Computed values

Pt(MeCp)Me3 adsorbed on bare GaAs(110), intact molecule, surface coverage 0.74 nm^-2 by rev-vdW-DF2//r2SCAN+rVV10 (remark: the same calculation in r2SCAN+rVV10 missed its lab check; partly dissociated, with a bond stretched by over 18%) → adsorption energy (negative if bound) -0.80 eV
CH₃CHNCH₃ on Al-terminated NiAl(100) by r2SCAN+rVV10//rev-vdW-DF2 (remark: the same calculation in rev-vdW-DF2 missed its lab check) → adsorption energy (negative if bound) -2.66 eV, formation energy (against CH4(g), NH3(g) and H2(g)) 1.25 eV
HBr on the Si-terminated tetragonal WSi₂(112) surface at an initial Br coverage of 6.4 atoms/nm², A = 1.24 nm² by RPBE//rev-vdW-DF2 (remark: the same calculation in rev-vdW-DF2 missed its lab check on clean surfaces; the surface itself rearranges; the layer has a lower arrangement that the search missed) → adsorption energy (negative if bound) 0.05 eV, change in adsorption energy from the clean surface (positive if weaker) 0.02 eV
CO adsorbed on hydroxylated monoclinic ZrO₂(001) with 7.5 × 10¹⁴ bridging OH per cm², intact molecule, surface coverage 0.93 nm^-2 by rev-vdW-DF2//r2SCAN+rVV10 (remark: not checked against measurements) → adsorption energy (negative if bound) -0.34 eV
Ir(CH₂CHCH₂)(CO)₃* on O-precovered Ir(211), 7.7 O nm⁻², A = 1.82 nm² by optB88-vdW//rev-vdW-DF2 (remark: the same calculation in rev-vdW-DF2 missed its lab check on clean surfaces; an adsorbed state may be short-lived; it may split as it lands) → adsorption energy (negative if bound) -2.20 eV, change in adsorption energy from the clean surface (positive if weaker) 1.63 eV
SiCl₄ adsorbed on Si-terminated Mo₃Si(110) precovered with 7.4 Br per nm², A = 1.35 nm² by rev-vdW-DF2 (remark: this method missed its lab check on clean surfaces) → adsorption energy (negative if bound) -0.34 eV, change in adsorption energy from the clean surface (positive if weaker) 0.10 eV
RhCl₃ adsorbed on NH-precovered Rh(111) with 7.9 NH per nm², A = 1.01 nm² by r2SCAN+rVV10//rev-vdW-DF2 (remark: the same calculation in rev-vdW-DF2 missed its lab check on clean surfaces; the slab's lower magnetic state isn't used) → adsorption energy (negative if bound) -4.04 eV
octafluorocyclobutane adsorbed on Si(111), with one Cl on each top Si atom, coverage 0.87 per nm², intact by RPBE-D3//r2SCAN+rVV10 (remark: not checked against measurements) → adsorption energy (negative if bound) -0.16 eV